Simulation summary

Compound, Functional, Remark, Result
amorphous Ta0.61Ti0.39O2.305, r2SCAN+rVV10, a learned potential made the glass, mass density ρm 6.456 g/cc; E 102 GPa; average number of nearest neighbors per cation 5.63; average bond length 1.952 Å; formation energy -3.11 eV/atom
amorphous La0.64Al0.24Hf0.06Sc0.06O1.53, r2SCAN+rVV10, a learned potential made the glass, mass density ρm 5.776 g/cc; E 85.9 GPa; average number of nearest neighbors per cation 6.01; average bond length 2.323 Å; formation energy -3.61 eV/atom
"amorphous HfZrSiOxNy (Hf:Zr:Si = 48:35:17, O:N = 53:47)", DFT (r2SCAN), a learned potential made the glass, static relative permittivity 24.1
amorphous Si0.62Ca0.29P0.09O1.755, r2SCAN with HSE06's shift, a learned potential made the glass, calculated Tauc gap energy ET 6.81 eV; optical constant n at 633 nm 1.569
amorphous Si52Al28Ge20 oxide, r2SCAN+rVV10, a learned potential made the glass, mass density ρm 2.676 g/cc; E 68.3 GPa; average number of nearest neighbors per cation 4.08; average bond length 1.692 Å; formation energy -2.73 eV/atom
amorphous Ti0.36Ta0.32La0.18Ba0.14O1.93, DFT (r2SCAN), a learned potential made the glass, static relative permittivity 20.4
non-crystalline (Al2O3)0.449(GeO2)0.391(ZrO2)0.159, r2SCAN+rVV10, a learned potential made the glass, mass density ρm 3.928 g/cc; E 137 GPa; average number of nearest neighbors per cation 4.85; average bond length 1.860 Å; formation energy -2.82 eV/atom
amorphous As0.5Te0.26Se0.24, r2SCAN with HSE06's shift, a learned potential made the glass, optical constant n at 1550 nm 3.635
amorphous Zr48La29Si23 oxide, r2SCAN with HSE06's shift, a learned potential made the glass, calculated Tauc gap energy ET 5.50 eV; optical constant n at 633 nm 1.986
amorphous Ge0.16As0.09P0.07Se0.68, DFT (r2SCAN), a learned potential made the glass, static relative permittivity 9.24
amorphous Al59Zr26Hf10Y5 oxynitride with 22% N, r2SCAN with HSE06's shift, a learned potential made the glass, calculated Tauc gap energy ET 4.13 eV; optical constant n at 633 nm 2.044
amorphous Ta0.5Ti0.37Nb0.13O2.315, r2SCAN+rVV10, a learned potential made the glass, mass density ρm 6.059 g/cc; E 103 GPa; average number of nearest neighbors per cation 5.68; average bond length 1.956 Å; formation energy -3.09 eV/atom
amorphous Ti0.59La0.36Hf0.05O1.82, r2SCAN+rVV10, a learned potential made the glass, mass density ρm 5.234 g/cc; E 106 GPa; average number of nearest neighbors per cation 6.33; average bond length 2.200 Å; formation energy -3.57 eV/atom
amorphous Zr0.5Si0.26La0.24O1.88, DFT (r2SCAN), a learned potential made the glass, static relative permittivity 17.2
amorphous Hf0.55Sr0.36Y0.09O1.595, r2SCAN with HSE06's shift, a learned potential made the glass, calculated Tauc gap energy ET 5.46 eV; optical constant n at 633 nm 1.926
amorphous Ge32Sb19As11Te38, r2SCAN with HSE06's shift, "a learned potential made the glass; this method failed a lab check: Tauc gap, between like materials", calculated Tauc gap energy ET 0.458 eV
Ni0.54Al0.3B0.16 glass, DFT (r2SCAN), a learned potential made the glass, mass density ρm 6.371 g/cc; average CN 11.9; average bond length 2.469 Å; formation energy -0.365 eV/atom
Ta0.67Cu0.33 glass, DFT (r2SCAN), a learned potential made the glass, mass density ρm 14.49 g/cc; average CN 12.5; average bond length 2.856 Å; formation energy 0.171 eV/atom
amorphous Ge0.18As0.23Te0.07Se0.52, r2SCAN+rVV10, a learned potential made the glass, mass density ρm 4.415 g/cc; E 16.4 GPa; average CN 2.60; average bond length 2.436 Å; formation energy -0.0861 eV/atom
amorphous Si0.5La0.29Ti0.21O1.855, r2SCAN+rVV10, a learned potential made the glass, mass density ρm 3.996 g/cc; E 81.5 GPa; average number of nearest neighbors per cation 5.24; average bond length 2.055 Å; formation energy -3.30 eV/atom
amorphous In0.78Al0.13Si0.09O1.545, DFT (r2SCAN), a learned potential made the glass, static relative permittivity 14.1
amorphous La0.51Ta0.28Ti0.21O1.885, DFT (r2SCAN), a learned potential made the glass, static relative permittivity 21.1
amorphous Nb0.43Te0.57O2.215, r2SCAN+rVV10, a learned potential made the glass, mass density ρm 5.055 g/cc; E 56.9 GPa; average number of nearest neighbors per cation 4.80; average bond length 1.964 Å; formation energy -1.91 eV/atom
amorphous Zr0.65Ta0.24Ti0.11O2.12, DFT (r2SCAN), a learned potential made the glass, static relative permittivity 23.7